{"formula": "pre-reaction complex for the gas-phase abstraction reaction Al(C2H5)3 + F → Al(C2H4)(C2H5)2 + HF", "case": "doublet", "xc": "ωB97M-V//ωB97X-D3(BJ)", "remark": "not checked against measurements", "enthalpy at 298 K with respect to the infinitely separated reactants [kJ mol⁻¹]": -386.8}
{"formula": "reactant complex of the gas-phase ligand exchange TaH3Cp2 + AlCl3 → TaH3CpCl + AlCpCl2", "case": "singlet", "xc": "PW6B95-D3(BJ)//ωB97X-D3(BJ)", "remark": "not checked against measurements", "enthalpy at 298 K with respect to the infinitely separated reactants [kJ mol⁻¹]": -139.7}
{"formula": "the reactant complex of the gas-phase abstraction Ru(C2H5)Cp(CO)2 + Cl → Ru(CH3CH)Cp(CO)2 + HCl", "case": "doublet", "xc": "PW6B95-D3(BJ)//ωB97X-D3(BJ)", "remark": "not checked against measurements", "enthalpy at 298 K with respect to the infinitely separated reactants [kJ mol⁻¹]": -92.8}
{"formula": "the product complex of the gas-phase protolysis WH3Br2 + H2 → WH4Br + HBr", "case": "doublet", "xc": "PW6B95-D3(BJ)//ωB97X-D3(BJ)", "remark": "not checked against measurements; strong spin-orbit coupling is left out", "enthalpy at 298 K with respect to the infinitely separated reactants [kJ mol⁻¹]": 112.3}
{"formula": "gas-phase ligand-exchange intermediate (reactants MoI4 + Zn(C2H5)2, products Mo(C2H5)I3 + Zn(C2H5)I)", "case": "triplet, with both the old and the new bonds, off the path", "xc": "ωB97M-V//ωB97X-D3(BJ)", "remark": "not checked against measurements", "enthalpy at 298 K with respect to the infinitely separated reactants [kJ mol⁻¹]": -35.3}
{"formula": "gas-phase ligand-exchange intermediate (reactants Co(CH2CHCH2)(CO)3 + TiCl4, products CoCl(CO)3 + Ti(CH2CHCH2)Cl3)", "case": "singlet, with both the old and the new bonds", "xc": "ωB97M-V//ωB97X-D3(BJ) (ωB97X-V for some structures)", "remark": "not checked against measurements", "enthalpy at 298 K with respect to the infinitely separated reactants [kJ mol⁻¹]": 36.0}
{"formula": "the reactant complex of the gas-phase abstraction Ta(CH3)3Cl2 + F → Ta(CH2)(CH3)2Cl2 + HF", "case": "doublet", "xc": "r²SCAN-D4//ωB97X-D3(BJ)", "remark": "not checked against measurements", "enthalpy at 298 K with respect to the infinitely separated reactants [kJ mol⁻¹]": -329.7}
{"formula": "the reactant complex of the gas-phase ligand exchange NbCp(CO)4 + Al(CH3)3 → Nb(CH3)(CO)4 + Al(CH3)2Cp", "case": "singlet", "xc": "ωB97M-V//ωB97X-D3(BJ)", "remark": "not checked against measurements", "enthalpy at 298 K with respect to the infinitely separated reactants [kJ mol⁻¹]": -25.1}
{"formula": "reactant complex of the gas-phase ligand exchange Cu(P(CH3)3)(acac) + Si2H6 → CuH(P(CH3)3) + CH3C(O)CHC(CH3)OSiH2SiH3", "case": "singlet; acac: acetylacetonate", "xc": "PBE0-D3(BJ)//ωB97X-D3(BJ)", "remark": "not checked against measurements", "enthalpy at 298 K with respect to the infinitely separated reactants [kJ mol⁻¹]": -28.4}
{"formula": "product complex of the gas-phase ligand exchange Ni(CH2CHCH2)Cp + SiCl4 → NiCpCl + SiCl3CH2CHCH2", "case": "singlet", "xc": "r²SCAN-D4//ωB97X-D3(BJ)", "remark": "not checked against measurements", "enthalpy at 298 K with respect to the infinitely separated reactants [kJ mol⁻¹]": -30.2}
{"formula": "complex of GeCl(CH3)3 with Al(CH3)2Cl formed when GeCl2(CH3)2 and Al(CH3)3 exchange ligands in the gas phase", "case": "singlet", "xc": "ωB97M-V//ωB97X-D3(BJ)", "remark": "not checked against measurements", "enthalpy at 298 K with respect to the infinitely separated reactants [kJ mol⁻¹]": -141.4}
{"formula": "reactant complex of the gas-phase oxidative addition Rh(C2H4)Cp + H2S → RhH(C2H4)Cp(SH)", "case": "singlet", "xc": "PW6B95-D3(BJ)//ωB97X-D3(BJ)", "remark": "not checked against measurements", "enthalpy at 298 K with respect to the infinitely separated reactants [kJ mol⁻¹]": -102.9}
{"formula": "the reactant complex of the gas-phase ligand exchange TaH2Br3 + BH3 → TaH3Br2 + BH2Br", "case": "singlet", "xc": "PW6B95-D3(BJ)//ωB97X-D3(BJ)", "remark": "not checked against measurements", "enthalpy at 298 K with respect to the infinitely separated reactants [kJ mol⁻¹]": -171.3}
{"formula": "gas-phase ligand-exchange intermediate (reactants ReF6 + AlCl3, products ReClF5 + AlCl2F)", "case": "doublet, with both the old and the new bonds", "xc": "PW6B95-D3(BJ)//ωB97X-D3(BJ)", "remark": "not checked against measurements; strong spin-orbit coupling is left out", "enthalpy at 298 K with respect to the infinitely separated reactants [kJ mol⁻¹]": -33.5}
{"formula": "reactant complex of the gas-phase protolysis Co(acac)2 + H2O2 → Co(acac)(OOH) + Hacac", "case": "quartet; Hacac: acetylacetone (enol), acac: acetylacetonate", "xc": "PW6B95-D3(BJ)//ωB97X-D3(BJ)", "remark": "not checked against measurements", "enthalpy at 298 K with respect to the infinitely separated reactants [kJ mol⁻¹]": -35.0}
{"formula": "prereaction complex for the ligand exchange WBr5(g) + SiH2I2(g) → WBr4I(g) + SiH2BrI(g)", "case": "doublet", "xc": "PW6B95-D3(BJ)//ωB97X-D3(BJ)", "remark": "not checked against measurements; strong spin-orbit coupling is left out", "enthalpy at 298 K with respect to the infinitely separated reactants [kJ mol⁻¹]": -20.6}
{"formula": "reactant complex of the gas-phase reaction HfCp2Cl2 + cyclo[OSiH2OSiH2] → Hf(OSiH2OSiH2(cyclo[CHCHCHCHCH]))CpCl2", "case": "singlet; second reactant: a molecular model of a siloxane ring of two Si; surface modeled: silica", "xc": "ωB97M-V//ωB97X-D3(BJ)", "remark": "not checked against measurements", "enthalpy at 298 K with respect to the infinitely separated reactants [kJ mol⁻¹]": -54.4}
{"formula": "product complex of the gas-phase protolysis W((CH3)3CN)2(N(CH3)2)2 + CH3OH → W((CH3)3CN)2(N(CH3)2)(CH3O) + HN(CH3)2", "case": "singlet", "xc": "ωB97M-V//ωB97X-D3(BJ)", "remark": "not checked against measurements", "enthalpy at 298 K with respect to the infinitely separated reactants [kJ mol⁻¹]": -73.9}
{"formula": "reactant complex of the gas-phase reaction Si(CH3)2(N(CH3)2)2 + Si(NH2)(OSiH3)3 → Si(CH3)2(NH2)(N(CH3)2) + Si(OSiH3)3(N(CH3)2)", "case": "singlet; second reactant: a molecular model of an amino group on oxide; surface modeled: silicon oxynitride", "xc": "r²SCAN-D4//ωB97X-D3(BJ)", "remark": "not checked against measurements", "enthalpy at 298 K with respect to the infinitely separated reactants [kJ mol⁻¹]": -30.9}
{"formula": "pre-reactive complex of (CH3)3CNH2 and Co(acac)2 on the gas-phase protolysis path eliminating acacH to give Co((CH3)3CNH)(acac)", "case": "quartet; Hacac: acetylacetone (enol), acac: acetylacetonate", "xc": "PBE0-D3(BJ)//ωB97X-D3(BJ)", "remark": "not checked against measurements", "enthalpy at 298 K with respect to the infinitely separated reactants [kJ mol⁻¹]": -52.0}
{"formula": "reactant complex of the gas-phase abstraction Ti(N(CH3)2)2Cl2 + H → Ti(N(CH3)2)2Cl + HCl", "case": "doublet", "xc": "ωB97M-V//ωB97X-D3(BJ)", "remark": "not checked against measurements", "enthalpy at 298 K with respect to the infinitely separated reactants [kJ mol⁻¹]": -23.0}
{"formula": "encounter complex in the gas-phase protolytic reaction of Zr(NH2)Cl3 with NH3 yielding Zr(NH2)2Cl2 and HCl", "case": "singlet", "xc": "PBE0-D3(BJ)//ωB97X-D3(BJ)", "remark": "not checked against measurements", "enthalpy at 298 K with respect to the infinitely separated reactants [kJ mol⁻¹]": -83.7}
{"formula": "reactant complex of the gas-phase abstraction Ni(tmeda)Cl2 + Cl → Ni(CH3N(CH3)CH2CHN(CH3)CH3)Cl2 + HCl", "case": "doublet; tmeda: tetramethylethylenediamine", "xc": "r²SCAN-D4//ωB97X-D3(BJ)", "remark": "not checked against measurements; spin-contaminated", "enthalpy at 298 K with respect to the infinitely separated reactants [kJ mol⁻¹]": -145.8}
{"formula": "the product complex of the gas-phase protolysis Pt(CH2CHCH2)2 + CH3CH2OH → Pt(CH2CHCH2)(CH3CH2O) + CH3CHCH2", "case": "singlet", "xc": "PBE0-D3(BJ)//ωB97X-D3(BJ)", "remark": "not checked against measurements", "enthalpy at 298 K with respect to the infinitely separated reactants [kJ mol⁻¹]": -11.1}